Task: estimate the r2SCAN+rVV10 result for Pb2MgMoO6 in I4/m.
Answer: conduction-band effective mass 1.01 m₀

Task: estimate the DFT (PBEsol) result for a sheet of WMoSe2Te2.
Answer: conduction-band effective mass 0.46 m₀

Task: estimate the PBE+D3 result for MgCdTeSe in #24.
Answer: conduction-band effective mass 0.12 m₀

Task: estimate the r2SCAN meta-GGA result for K8Sn3SiO12 in #6.
Answer: conduction-band effective mass 0.46 m₀

Task: estimate the GLLB-SC result for Si3GeSn2 in #119.
Answer: conduction-band effective mass 0.10 m₀

Task: estimate the WC result for CuAg3I4 in #215.
Answer: conduction-band effective mass 0.16 m₀

Q: What does r2SCAN meta-GGA give for Al5AsSb4 in Cm?
A: The conduction-band effective mass is 0.33 m₀.

Task: estimate the DFT-LDA result for a 2D form of BiSb5Se3Te6 in #8 (N = 2 layers).
Answer: conduction-band effective mass 0.09 m₀

Task: estimate the DFT-LDA result for PbCaZrTiO6 in #82.
Answer: conduction-band effective mass 0.97 m₀

Task: estimate the optB88-vdW result for HfPtS2Se2 in #6 (remark: doubtful).
Answer: conduction-band effective mass 0.53 m₀

Task: estimate the DFT (PBEsol) result for Li3Al2GaO6 in #12.
Answer: conduction-band effective mass 0.31 m₀

Task: estimate the r2SCAN meta-GGA result for TaAsO5 in P4/nmm.
Answer: conduction-band effective mass 0.84 m₀

Q: What does DFT (PBEsol) give for InGa4P5 in Cm (remark: doubtful)?
A: The conduction-band effective mass is 0.30 m₀.

Task: estimate the GLLB-SC result for SnGeF4 in C2221.
Answer: conduction-band effective mass 0.81 m₀

Q: What does DFT (PBE) give for Li2GeSe2S in #9 (remark: doubtful)?
A: The conduction-band effective mass is 0.46 m₀.

Task: estimate the DFT (PBEsol) result for LaLu5ScAlO12 in #8.
Answer: conduction-band effective mass 0.43 m₀

Task: estimate the DFT (PBE) result for Mg2SnGeN4 in Pc.
Answer: conduction-band effective mass 0.20 m₀

Task: estimate the PBE+D3(BJ) result for Cd3Ga2GeO8 in #8.
Answer: conduction-band effective mass 0.13 m₀

Q: What does DFT (PBE) give for Sc3InGa2N6 in P2/m?
A: The conduction-band effective mass is 0.33 m₀.

Task: estimate the DFT-LDA result for Sc2Si3N4O3 in #113.
Answer: conduction-band effective mass 1.08 m₀

Q: What does DFT-LDA give for Ca4Cl5F3 in #215?
A: The conduction-band effective mass is 1.12 m₀.

Task: estimate the DFT (PBE) result for TaNbFe4Al2 in #166 (remark: doubtful: the gap is so narrow that the bands may be inverted).
Answer: conduction-band effective mass 0.47 m₀

Q: What does r2SCAN+D3(BJ)-ATM give for InGaTe2 in #186?
A: The conduction-band effective mass is 0.28 m₀.

Task: estimate the DFT (PBEsol) result for Sc4InN5 in Immm.
Answer: conduction-band effective mass 0.30 m₀

Q: What does PBE+D3(BJ) give for SnPtS4 in #10?
A: The conduction-band effective mass is 0.48 m₀.

Task: estimate the DFT (PBE) result for YBiGa2O6 in #146.
Answer: conduction-band effective mass 0.67 m₀

Task: estimate the DFT (PBE) result for Ti4NiPt3Si4 in P-43m.
Answer: conduction-band effective mass 1.38 m₀

Q: What does PBEsol+U give for MgCd2ZnTe4 in I-4?
A: The conduction-band effective mass is 0.10 m₀.

Q: What does DFT (PBEsol) give for ScIn2AlN4 in #47?
A: The conduction-band effective mass is 0.14 m₀.

Task: estimate the DFT (PBE) result for MgZnO2 in #166.
Answer: conduction-band effective mass 0.27 m₀

Task: estimate the PBE+D3(BJ) result for a 2D form of WSSe in #164 (N = 4 layers).
Answer: conduction-band effective mass 0.54 m₀

Task: estimate the RPBE result for Pb5SSe2Te2 in R3m.
Answer: conduction-band effective mass 0.14 m₀